Computed values

Within r²SCAN+U, layered LiFeO$_2$ (R$\bar{3}$m) is found to have a total magnetic moment per atom of 0.00 μB per atom.
AgCr3O9 (C2221) was studied in r²SCAN+U, where its total magnetic moment per atom equals 0.08 μB per atom.
Within r2SCAN meta-GGA, Ba2CrHO3 (Immm) is found to have a total magnetic moment per atom of 0.00 μB per atom.
Within r²SCAN+U, Ra2Cu3O4Cl2 (I4/mmm) is found to have a total magnetic moment per atom of 0.09 μB per atom.
Within r2SCAN meta-GGA, Hf$_2$Co$_4$Ga$_3$ (C2/m) is found to have a total magnetic moment per atom of 0.00 μB per atom.
Within r²SCAN+U, SrV(PO$_4$)$_2$ (C2/m) is found to have a total magnetic moment per atom of 0.00 μB per atom.
Within r2SCAN meta-GGA, SrCa3Cu (Pm-3m) is found to have a total magnetic moment per atom of 0.00 μB per atom.
V$_4$Cr$_3$ (Cm) was studied in r2SCAN meta-GGA, where its total magnetic moment per atom equals 0.00 μB per atom.
Ni2IrSe4 (Imma) was studied in r2SCAN meta-GGA, where its total magnetic moment per atom equals 0.02 μB per atom.
Within r2SCAN meta-GGA, Ca$_2$GaRuO$_6$ (P2$_1$/c) is found to have a total magnetic moment per atom of 0.00 μB per atom.
Within r²SCAN+U+rVV10, CoCl$_2$·H$_2$O (Pna2$_1$) is found to have a total magnetic moment per atom of 0.00 μB per atom.
Within r²SCAN+U, CsCoInF$_6$ (Imma) is found to have a total magnetic moment per atom of 0.00 μB per atom.
Within r²SCAN+rVV10, Tl$_3$GdS$_3$ (P2$_1$/m) is found to have a total magnetic moment per atom of 0.00 μB per atom.
SrNiIrSn2 (I-4m2) was studied in r2SCAN meta-GGA, where its total magnetic moment per atom equals 0.00 μB per atom.
La6CoI10 (P-1) was studied in r²SCAN+rVV10, where its total magnetic moment per atom equals 0.00 μB per atom.
NbCrB$_4$ (Immm) was studied in r2SCAN meta-GGA, where its total magnetic moment per atom equals 0.00 μB per atom.